Computed values

Task: estimate the PET-OMat-S (machine-learned potential) result for FeSi-type RuSi in P2₁3 (-1.5% strain applied along the [111] axis).
Answer: strain energy 2.746 meV/atom and stress along the uniaxial loading direction (positive for tension) -4.584 GPa

Task: estimate the GFN1-xTB (tight binding) result for PbTe in P6₃/mmc (-4.5% isotropic strain within the (0001) plane).
Answer: strain energy 29.90 meV/atom and mean in-plane stress (negative in compression) -3.587 GPa

Task: estimate the PET-OMAD-S (machine-learned potential) result for Al₂B₃N₅ in C2 (-3% isotropic strain within the (001) plane).
Answer: strain energy 25.45 meV/atom and mean in-plane stress (negative in compression) -18.48 GPa

Q: What does MACE-MPA-0 (machine-learned potential) give for Li₆CS in P-6m2 (+3% isotropic strain within the (0001) plane)?
A: The strain energy is 7.424 meV/atom and the mean in-plane stress (negative in compression) is 3.048 GPa.

Task: estimate the Stillinger-Weber (force field) result for HgCd3S2Se2 in P3m1 (-1% biaxial strain in the (0001) plane).
Answer: strain energy 2.003 meV/atom and mean in-plane stress (negative in compression) -1.237 GPa

Task: estimate the rev-vdW-DF2 result for ordered W₀.₂₅Mo₀.₇₅Se₀.₅Te₁.₅ in P-6m2 (+1.12% [11-20]/[1-100] shear strain).
Answer: strain energy 0.507 meV/atom and shearing stress 0.606 GPa

Q: What does LDA give for Ge₄N₄OS in Cm (+2% strain applied along the [010] axis)?
A: The strain energy is 2.673 meV/atom and the stress along the uniaxial loading direction (positive for tension) is 3.224 GPa.

Task: estimate the GGA-PBEsol result for zinc-blende ZnS (+1.5% [001]/[110] shear strain).
Answer: strain energy 0.663 meV/atom and shearing stress 0.734 GPa